K2SnHfTe2Se2 (P2/m, No. 10)
functional: mBJ
remark: doubtful
electron effective mass: 0.75 m_e

In4PAsSb2 (Cm, No. 8)
functional: TM
density of states within about 0.4 eV of the Fermi level: 0.061 states/eV per atom